Task: estimate the optB86b-vdW on r2SCAN geometries result for hafnium impurity atoms dissolved in Pd2Si (P-62m) (chemical potentials bounded by the elemental phases or spontaneous vacancy formation, competing compounds not considered) (remark: the same calculation in r2SCAN missed its lab check; this route is in doubt).
Answer: equilibrium activation energy of diffusion by Pd vacancies, from its most stable site (Pd-rich) 4.52 eV and equilibrium activation energy of diffusion by Pd vacancies, from its most stable site (Si-rich) 1.92 eV